DFT results

According to PBEsol, SnCu2Ag in F-43m has an electronic DOS in a window of about ±0.2 eV centered on the Fermi energy of 0.223 states/eV per atom and a mean Fermi speed of 11.93 10⁵ m/s. According to PBE, W2Mo5 in C2/m (at 7.5 GPa) has an electronic DOS in a window of about ±0.2 eV centered on the Fermi energy of 0.564 states/eV per atom. According to PBE, a sheet of TaWS4 (+1.5% biaxial strain in its plane) has an electronic DOS in a window of about ±0.2 eV centered on the Fermi energy of 0.382 states/eV per atom. According to r²SCAN+SOC, SnGeC3 in R3m has an electronic DOS in a window of about ±0.2 eV centered on the Fermi energy of 0.047 states/eV per atom. According to PBEsol, fcc titanium (under uniaxial strain of +1.6% in the [110] direction, other dimensions fixed) has an electronic DOS in a window of about ±0.2 eV centered on the Fermi energy of 1.685 states/eV per atom, a mean Fermi speed of 3.472 10⁵ m/s, an elastic strain energy of 1.065 meV per atom and a uniaxial stress σ (positive in tension) of 2.827 GPa. According to MS2, NbWS2Se2 in P3m1 has an electronic DOS in a window of about ±0.2 eV centered on the Fermi energy of 0.458 states/eV per atom. According to PBEsol, Ag6SnSb in Pmm2 (+3% biaxial strain in the (001) plane, other dimensions held) has an electronic DOS in a window of about ±0.2 eV centered on the Fermi energy of 0.259 states/eV per atom and a mean in-plane normal stress in the tension-positive convention of 5.458 GPa. According to PBEsol, a sheet of PtS has an electronic DOS in a window of about ±0.2 eV centered on the Fermi energy of 0.526 states/eV per atom. At the PBEsol level, InAg in P-6m2 (biaxially strained by -2% in the (11-20) plane) shows an electronic DOS in a window of about ±0.2 eV centered on the Fermi energy of 0.295 states/eV per atom, a mean Fermi speed of 11.02 10⁵ m/s and a mean in-plane normal stress in the tension-positive convention of -1.879 GPa. According to LDA, iron monoantimonide in P6_3/mmc has an electronic DOS in a window of about ±0.2 eV centered on the Fermi energy of 0.872 states/eV per atom, a mean Fermi speed of 3.374 10⁵ m/s, a degree of spin polarisation around EF of -32.60 % and a maximum spin magnetic moment on a single atom of 1.090 μB. At the PBEsol level, a 2D sheet of zirconium(IV) telluride (isotropic in-plane strain of +3%) (remark: doubtful) shows an electronic DOS in a window of about ±0.2 eV centered on the Fermi energy of 0.240 states/eV per atom. According to LDA, BeFe2V in Fm-3m has an electronic DOS in a window of about ±0.2 eV centered on the Fermi energy of 0.929 states/eV per atom, a mean Fermi speed of 2.384 10⁵ m/s, a degree of spin polarisation around EF of -40.41 % and a maximum spin magnetic moment on a single atom of 0.379 μB.